First-principles data

Crystal, Case, Method, Remark, Result
"single Al vacancy on Al3Nb(110) (D0_22 phase, Al termination)", "non-reconstructed surface, lowest-γ termination", r²SCAN, this method missed its lab check on pure metals' adatoms, "migration barrier along [-110] 0.80 eV; activation energy for diffusion along [-110] (formation + migration), stoichiometric crystal at 300 °C 2.23 eV; migration barrier perpendicular to [-110] 1.16 eV; Arrhenius activation energy for diffusion (formation + migration) at right angles to [-110], stoichiometric material at 300 °C 2.60 eV"
amorphous InGaZnO4, "O atom (bonded to 2 In and 1 Ga; 3.83 Å from the defect) at an O vacancy (charge +2; the missing O was bonded to 2 In and 1 Zn; nearest metals In at 1.9 Å, In at 2.3 Å, Zn at 2.4 Å, Ga at 3.4 Å and Ga at 3.5 Å)", LAK on r2SCAN geometries, such values missed their lab check; a learned potential made the glass; includes a lasting rearrangement of the glass, ¹⁷O quadrupolar coupling constant C_Q 3.19 MHz